{"formula": "HfO2", "sg": "Pca21", "case": "Al on Hf's site next to Y on Hf's site", "xc": "HSE06", "remark": "the host may rearrange around Al_Hf–Y_Hf(+1)", "donor level (0/+) above Ev [eV]": 0.51, "donor level (0/+) below Ec [eV]": 5.58}
{"formula": "tetragonal Sr3Fe2O7 (103)", "sg": "I4/mmm", "case": "terminated by a half layer of FeO, with a half layer of Sr, O, a half layer of FeO and O beneath", "xc": "r²SCAN", "work function Φ [eV]": 4.56}
{"formula": "orthorhombic Cd4Se3S", "sg": "Pmn21", "case": "Vac(Se) center, Wyckoff position 2a (0, 0.16, 0.62)", "xc": "r²SCAN+rVV10 with HSE06 band edges", "remark": "further charges may be stable", "transition level (0/2+) above Ev [eV]": 0.95, "transition level (0/2+) below Ec [eV]": 0.77}
{"formula": "triclinic RbH2I3O9", "sg": "P1", "case": "H(i) center", "xc": "HSE06", "transition level (-/+) above Ev [eV]": 2.72, "transition level (-/+) below Ec [eV]": 2.12}
{"formula": "Zr0.375Hf0.625O2", "sg": "P21/c", "case": "random alloy", "xc": "r²SCAN", "average zirconium–oxygen nearest-neighbour (NN) separation [Å]": 2.16, "average hafnium–oxygen nearest-neighbour (NN) separation [Å]": 2.15}
{"formula": "C32H28CaO14PbS4", "sg": "C2/m", "case": "(010) surface, ending in 2 O (out of C2O2) over S (out of C2S), 2 H, 2 C (out of C2S), 2 C, 2 H, 2 C (out of C2O2) and 2 C", "xc": "r²SCAN+rVV10", "Δz of surface O (positive away from the slab center) [Å]": -0.02}
{"formula": "hexagonal Sr4Nb2O9", "sg": "P63/m", "case": "Vac(O) center, 12i Wyckoff site with reduced coordinates (0.08, 0.35, 0.6)", "xc": "r²SCAN with HSE06 band edges", "remark": "further charges may be stable", "double donor level (+/2+) above Ev [eV]": 3.31, "double donor level (+/2+) below Ec [eV]": 2.10, "donor level (0/+) above Ev [eV]": 3.71, "donor level (0/+) below Ec [eV]": 1.70}
{"formula": "cubic Zr6Ru7Al16 (110)", "sg": "Fm-3m", "case": "terminated by a half layer of Al, with Zr2Ru3Al8 beneath", "xc": "r²SCAN", "work function Φ [eV]": 4.32}
{"formula": "monoclinic Ag4CdSi2S7", "sg": "Cc", "case": "In(Cd) center", "xc": "DD-RSH-CAM", "remark": "further charges may be stable", "transition level (-/+) above Ev [eV]": 2.15, "transition level (-/+) below Ec [eV]": 0.75}
{"formula": "orthorhombic Dy3Fe2Si3 (021)", "sg": "Cmcm", "case": "Si-terminated, with Dy beneath", "xc": "r²SCAN", "work function Φ [eV]": 3.52}
{"formula": "triclinic Sb8Se3S9", "sg": "P-1", "case": "S(i) center", "xc": "r²SCAN+rVV10 with HSE06 band edges", "remark": "further charges may be stable", "zero-phonon line energy E_ZPL for capture of an electron by the defect with charge +4 [eV]": 1.22, "lattice reorganization energy λ (e⁻ capture, initial q = +4) [eV]": 0.32, "average phonon energy ⟨ħω⟩ for electron trapping at a defect of charge +4 [meV]": 27, "lower bound on the Huang–Rhys factor S for electron capture in charge state +4": 11.7, "classical electron capture barrier ΔEb (initial charge +4) [eV]": 0.64, "vertical emission energy for radiative electron capture by the +4 state [eV]": 0.90}
{"formula": "tetragonal BeZnSi2P4", "sg": "I-4", "case": "Vac(P) center", "xc": "r²SCAN with HSE06 band edges", "number of unpaired electrons in the +1 charge state": 0.00, "number of unpaired electrons in the 0 charge state": 1, "number of unpaired electrons in the -1 charge state": 0.00}
{"formula": "orthorhombic Pt3B (010)", "sg": "Imm2", "case": "terminated by a half layer of PtB, with Pt beneath", "xc": "r²SCAN", "average surface stress (fxx + fyy)/2 (positive in tension) [N/m]": 1.4}
{"formula": "Rb2NaAl6F21", "sg": "C2", "case": "interstitial H, in the growth that favours it most", "xc": "r²SCAN with HSE06 band edges", "remark": "By its imaginary polar vibration the perfect crystal would distort at 0 K, and these numbers are for the undistorted form", "midgap formation energy [eV]": 1.29}
{"formula": "monoclinic Sc4Se3S2", "sg": "C2/m", "xc": "r²SCAN", "volume per atom [Å³/atom]": 21.5}
{"formula": "tetragonal BaRh2Ge2", "sg": "I4/mmm", "case": "Vac(Ba)^{0} center, at the Ba-rich extreme", "xc": "r²SCAN", "formation energy [eV]": 3.31}
{"formula": "SrAg2GeF8", "sg": "P2/m", "case": "(101) surface, ending in F over F, from the bulk band edges", "xc": "HSE06", "IP [eV]": 7.47}
{"formula": "orthorhombic gallium orthotantalate (GaTaO4)", "sg": "Cmmm", "xc": "r²SCAN", "volume per atom [Å³/atom]": 10.9}
{"formula": "monoclinic HfTa5C4 (100)", "sg": "C2/m", "case": "Ta2C-terminated, with HfTaC2 beneath", "xc": "r²SCAN", "specific surface energy [J/m2]": 2.49}
{"formula": "3R beta-cuprous thiocyanate", "sg": "R3m", "case": "Si(N) center", "xc": "r²SCAN with HSE06 band edges", "zero-phonon line energy E_ZPL for capture of an electron by the defect with charge 0 [eV]": 2.01, "lattice reorganization energy λ (e⁻ capture, initial q = 0) [eV]": 0.41, "average phonon energy ⟨ħω⟩ for electron trapping at a defect of charge 0 [meV]": 70, "lower bound on the Huang–Rhys factor S for electron capture in charge state 0": 5.8, "classical electron capture barrier ΔEb (initial charge 0) [eV]": 1.58, "vertical emission energy for radiative electron capture by the 0 state [eV]": 1.60}
{"formula": "GaRuO4", "sg": "P21/c", "xc": "r²SCAN", "E above hull [meV per atom]": 5, "cohesive energy Ec [eV/atom]": 4.88, "crystal density [g/cm³]": 6.29}
{"formula": "monoclinic Sr2Pd2In", "sg": "C2/c", "case": "single In ↔ Pd site swap, charge: 0", "xc": "r²SCAN", "ΔE for site exchange of a nearby atom pair [eV]": 1.03}
{"formula": "zinc-blende gallium monoarsenide", "case": "Ni(Ga) center", "xc": "r²SCAN with HSE06 band edges", "acceptor level (-/0) above Ev [eV]": 0.39, "acceptor level (-/0) below Ec [eV]": 0.97, "double acceptor level (2-/-) above Ev [eV]": 1.22, "double acceptor level (2-/-) below Ec [eV]": 0.13, "experiment": "GaAs (F-43m): defect level above the valence band 0.21 eV (for Ni, acceptor), defect level above the valence band 0.35 eV (for Ni, deep acceptor), defect level above the valence band 0.35 eV (single crystal, for Ni, acceptor, Ni3+/Ni2+, Ga site, Hall effect vs temperature), defect level below the conduction band 0.4 eV (for Ni, double acceptor, Ni+/Ni2+ level, Ga site, Hall effect and photoionization)"}
{"formula": "tetragonal Fe4Ga (101)", "sg": "I4/m", "case": "Fe-terminated, with Fe, Fe and Ga beneath", "xc": "r²SCAN", "work function Φ [eV]": 3.95}